DFT results

With HSE06 hybrid DFT, we obtain for a nitrogen-for-sulfur substitution in lautite (CuAsS) (1 in every 8 substituted) a substitutional energy of 2.58 eV.
With r2SCAN meta-GGA, we obtain for a platinum-for-copper substitution in MgTiCu₄In₂ [P4/mmm] (1 in every 16 substituted) a substitutional energy of -1.40 eV.
With GGA-PBEsol, we obtain for N substituting for O (site 8 of 8) in MgZn3W4O16 [P2] (1 in 32) a substitutional energy of 4.87 eV.
With r2SCAN+D3(BJ), we obtain for a calcium-for-strontium substitution in Sr₂Al₃Sn [R-3m] (1 in every 8 substituted) (remark: doubtful: it includes the strain energy of another functional's geometry) a substitutional energy of -0.01 eV.
With r2SCAN meta-GGA, we obtain for Sn substituting for Bi in CaCuBi [P63mc] (1 in 8) (remark: doubtful: it relaxed to a cell whose proportions differ from the given one's by over 8%) a substitutional energy of 0.14 eV.
Calculations on a nickel-for-vanadium substitution in CaV₂O₄ [Cmcm] (1 in every 12 substituted) with r2SCAN meta-GGA (remark: doubtful) yield a substitutional energy of 2.34 eV.
Calculations on a hafnium-for-zirconium substitution in ZrNi₂Al₅ [C2/m] (1 in every 4 substituted) with GGA-PBEsol yield a substitutional energy of 0.40 eV.
Calculations on a cobalt-for-nickel substitution in TiNiP [Pnma] (1 in every 8 substituted) with MACE-MPA-0 (machine-learned potential) yield a substitutional energy of -0.28 eV.
With r2SCAN+SOC, we obtain for a niobium-for-vanadium substitution in L12 VCo₃ (1 in every 8 substituted) a substitutional energy of 0.22 eV.
Calculations on a tungsten-for-copper substitution in delafossite CuInO₂ [R-3m] (1 in every 7 substituted) with SOGGA yield a substitutional energy of 2.52 eV.
Calculations on B substituting for C in Cr23C6 [Fm-3m] (1 in 6) with r2SCAN meta-GGA yield a substitutional energy of -0.23 eV.
Calculations on Pb substituting for Bi in Bi2O2Te [I4/mmm] (1 in 10) with r2SCAN meta-GGA yield a substitutional energy of -0.19 eV.
Calculations on a hafnium-for-titanium substitution (site 1 of 2) in TiCo₃ [C2/m] (1 in every 9 substituted) with vdW-DF2 (remark: doubtful: it includes the strain energy of another functional's geometry) yield a substitutional energy of 0.41 eV.
With r2SCAN+SOC, we obtain for a potassium-for-barium substitution in BaCa₃Ir [R-3m] (1 in every 7 substituted) (remark: doubtful: it includes the strain energy of another functional's geometry) a substitutional energy of 0.27 eV.
With r2SCAN+D3(BJ), we obtain for a copper-for-gold substitution in Be₁₂Au [I4/mmm] (1 in every 4 substituted) a substitutional energy of 0.29 eV.
Calculations on an iridium-for-rhodium substitution (site 2 of 3) in Ca₂RuRh₃Si₄ [P-4m2] (1 in every 12 substituted) with GGA-PBEsol yield a substitutional energy of 0.12 eV.
With DFT-LDA, we obtain for a chromium-for-hafnium substitution in cubic Hf₃N₄ [I-43d] (1 in every 12 substituted) (remark: doubtful: it includes the strain energy of another functional's geometry) a substitutional energy of 5.03 eV.
With rVV10, we obtain for a chlorine-for-sulfur substitution (site 3 of 7) in ordered Hf₀.₅Zr₀.₅S₁.₇₅Te₀.₂₅ [Pm] (1 in every 14 substituted) a substitutional energy of -0.15 eV.
Calculations on an aluminum-for-tin substitution in Cu₂HgSnS₄ [I-42m] (1 in every 4 substituted) with PET-MAD-S 1.6 (machine-learned potential) yield a substitutional energy of -1.99 eV.
Calculations on a palladium-for-molybdenum substitution in powellite (CaMoO₄) (1 in every 4 substituted) with HSE06 hybrid DFT (remark: doubtful: it includes the strain energy of another functional's geometry) yield a substitutional energy of 12.00 eV.
With GGA-PBEsol, we obtain for a tellurium-for-sulfur substitution in Hf₂S [P6₃/mmc] (1 in every 8 substituted) a substitutional energy of 2.79 eV.
Calculations on Nb substituting for Ti in L12 TiIr3 [Pm-3m] (1 in 8) with HSE06 hybrid DFT yield a substitutional energy of 0.12 eV.
Calculations on an iron-for-gallium substitution in Ni₂GaO₄ [I4₁/amd] (1 in every 4 substituted) with r2SCAN+rVV10 yield a substitutional energy of 1.48 eV.
Calculations on an iron-for-cobalt substitution in VCoPt₂ [P4/mmm] (1 in every 8 substituted) with SevenNet-l3i5 (machine-learned potential) yield a substitutional energy of 0.06 eV.
Calculations on a hafnium-for-lanthanum substitution in La₂Pt₃Ga₄Al [P-4m2] (1 in every 8 substituted) with optPBE-vdW (remark: doubtful: it includes the strain energy of another functional's geometry) yield a substitutional energy of 2.03 eV.
With r2SCAN meta-GGA, we obtain for a nickel-for-palladium substitution in Zr₂PdAu₃ [P4mm] (1 in every 4 substituted) a substitutional energy of 0.91 eV.
Calculations on a germanium-for-aluminum substitution (site 4 of 4) in In₃Al₄As₄Sb₃ [Cm] (1 in every 12 substituted) with GGA-PBEsol (remark: doubtful) yield a substitutional energy of 0.93 eV.
Calculations on Hg substituting for Au (site 2 of 3) in Au3Cu [C2/m] (1 in 24) with PET-OMAD-S (machine-learned potential) yield a substitutional energy of 0.17 eV.
Calculations on Ag substituting for Au in LiAuC2 [P-6m2] (1 in 12) with r2SCAN+D3(BJ) yield a substitutional energy of 0.61 eV.
Calculations on Mg substituting for Sc in Sc2Pd4ZnIn [R-3m] (1 in 8) with PET-OMat-S (machine-learned potential) yield a substitutional energy of 0.56 eV.
With r2SCAN meta-GGA, we obtain for Co substituting for Nb in NbAu2 [P6/mmm] (1 in 9) (remark: doubtful) a substitutional energy of 1.97 eV.
With rev-vdW-DF2, we obtain for Sb substituting for Te in HfTiSe3Te [P3m1] (1 in 4) (remark: doubtful: it includes the strain energy of another functional's geometry) a substitutional energy of 1.16 eV.